Computed values

## amorphous InGaZnO4 of low density (5.53 g/cm³), Zn atom (neighbours O at 1.90, 1.96, 1.98 and 2.05 Å; nearest metal Zn at 3.07 Å; 2.46 Å from the defect) at interstitial H (charge +1; as a hydroxyl; nearest metals Zn at 2.5 Å, Zn at 2.5 Å, In at 2.8 Å, Zn at 3.4 Å and In at 3.5 Å)
r²SCAN results
remark: not checked against measurements; a learned potential made the glass; without the cell's charged background, about 0.2 eV higher per unit of positive charge; with the core hole its sign may differ
initial-state Zn 1s core-level shift (CLS) from the mean Zn binding energy in the defect-free film: 0.01 eV
initial-state Zn 1s core-level shift (CLS) from the same atom's binding energy in the pristine structure: 0.58 eV